Calculated properties

UNSe in P4/nmm
functional: r2SCAN
density: 10.54 g/cm³
energy above competing phases: -84 meV/atom
cohesive energy: 5.91 eV/atom
states at Fermi level: 0.53 per eV per atom

KCs2As in P213
functional: PBE
volume: 45.0 Å³/atom

Al3BO6 in P21
functional: HSE06
computed band gap: 7.74 eV

CeNiAs in P-6m2
functional: the free ion's multiplets
free f ion's effective moment at 300 K: 2.6 μB